PBE run on Ta₂Cr₃CN₄ in Amm2 finished: density of states within about 0.2 eV of the Fermi energy = 0.390 states/eV per atom, spin polarization around the Fermi energy = 6.50 %, max. atomic spin moment ms = 0.570 Bohr magnetons
GFN1-xTB (tight binding) run on PbSi2N4 in Cc (remark: without LO-TO splitting) finished: top zone-centre optical mode = 929 cm-1